First-principles data

formula & symmetry & theory & remark & result & experiment \\
\hline
20 µm thick 3C-Ga₃InN₄ layer doped at 2 × 10¹⁵ cm⁻³ & - & VASP (PBE) & - & breakdown voltage 236 V; log10 of the tunnelling current at breakdown -9.27 A/cm²; electrons' drift velocity at breakdown 2.22 10⁷ cm/s; holes' ionisation threshold 1.82 eV & - \\
TlEr₃(C₂O₄)₂(HPO₃)₄·8H₂O & P1, No. 1 & r2SCAN & - & volume 10.1 Å³ per atom & - \\
GeO₂ doped to 10^15.3 cm⁻³ with aluminum, grown at 1250 °C in 10^0 bar of hydrogen with the anion chemical potential a fraction 1 of the way from the anion-poor to the anion-rich limit, and subsequently annealed at 900 °C & - & HSE (33% exact exchange) with charged-cell correction & hydrogen from H2 or its compound with the anion, whichever gives it the lower chemical potential & acceptor level 0.692 eV & - \\
B6 Mo1 Ta2 & P6/mmm, No. 191 & r2SCAN & - & largest atomic moment 0.31 μB; magnetisation 0.06 T; size of the spin polarisation at Fermi level 3 %; lead of parallel spins over the best other order -3 meV per magnetic atom & - \\
ScCoSb & Pnma & r2SCAN & - & magnetic moment 0.33 μB per atom & - \\
zinc-blende SiC & - & r²SCAN+rVV10 & - & density 3.23 g/cm³; energy above competing phases -324 meV/atom; cohesive energy 6.59 eV/atom & density = 3.2 g/cm³ (β, powder), cohesive energy = 6.141 eV per atom (zinc blende) \\
CsLiCl2 & P4/nmm & r2SCAN & - & density 3.05 g/cm³; energy above competing phases -4 meV/atom & - \\
Al1 F2 H1 & P1, No. 1 & r2SCAN & - & formation energy -2.57 eV per atom & - \\